r2SCAN predicts that W at the Mo position (WMo) in Nb3MoRu (space group C2/c, monoclinic) (1/6 substitution) has a substitution energy of 0.31 eV. r2SCAN+D3(BJ) gives ScTeI (space group Pmmn) (remark: doubtful) a CBM effective mass of 0.96 m_e. PET-OMat-S (machine-learned potential) gives a neutral Sn vacancy (site 1 of 2) in TiSn4Se10 (space group P-3m1) (45-atom cell, from the pure elements) (remark: doubtful: it includes the strain energy of another functional's geometry) a formation energy E_f of 4.34 eV. r2SCAN predicts that CdIn2SnAs4 (space group I-42m) has an elastic modulus C44 of 36.65 GPa, a VRH Poisson's ratio of 0.292, an aggregate compressional wave velocity V_P of 4.086 km s⁻¹, a S-wave velocity of the polycrystalline material of 2.213 km s⁻¹ and a Debye temperature (elastic) of 240.8 K. r2SCAN gives Y4SeS7 (space group P1) a V/N of 23.4 Å^3/atom. HSE06 gives URe3O12 (space group Im-3m) (remark: doubtful: it includes the strain energy of another functional's geometry) a formation energy per atom of -1.81 eV per atom. r2SCAN+rVV10+SOC gives I at the Te position (ITe) (site 1 of 3) in TiSn3S4Te4 (space group Cm, monoclinic) (1/8 substitution) a substitution energy of -0.84 eV. OFR2 gives Li2PtO3 (space group C2/m) (remark: doubtful: it includes the strain energy of another functional's geometry) a formation energy per atom of -1.42 eV per atom. OFR2 gives the (010) surface of Cd3SSe2 (space group Cc) (12.7 Å film) an EA of 4.37 eV. HSE06 gives Cu4Hg2Si2Te5S3 (space group P1) a V/N of 25.2 Å^3/atom. rVV10 gives CoTcCl6 (space group P-31m, trigonal) a maximum site-projected spin moment of 2.334 μB. r2SCAN gives the (11-20) facet of MgZnGa (space group P-6m2, hexagonal) (10.8 Å thick film) a mean nearest-neighbor separation of 2.661 angstrom, an extent of the slab's atomic coordinates along the surface normal of 9.084 angstrom and a smallest interatomic separation of 2.495 angstrom.